Calculated properties

r2SCAN meta-GGA run on monoclinic Pb4 Se3 Sr2 Te3 in C2/m, #12 finished: electron band mass = 0.20 m_e
rev-vdW-DF2 run on trigonal Hf2 S3 Se3 Zr1 in P31m, #157 finished: electron band mass = 0.55 m_e
DFT-LDA run on BeTlSbCl6 in P3 finished: electron band mass = 1.29 m_e
rVV10 run on orthorhombic Ge1 Sb1 Te1 in Pnna, #52, 2D sheet, 2 layers finished: electron band mass = 0.30 m_e
vdW-DF-cx run on orthorhombic Al2 La1 O6 Y1 in Imm2, #44 finished: electron band mass = 0.75 m_e
DFT-LDA run on orthorhombic Cu2 Se3 Si1 in Cmc21, #36 finished: electron band mass = 0.10 m_e
DFT-LDA run on rhombohedral Hf2 Ni1 Pt1 Si2 in R3m, #160 (remark: doubtful) finished: electron band mass = 1.38 m_e
rVV10 run on ZrW2O8 in P-3m1 finished: electron band mass = 0.82 m_e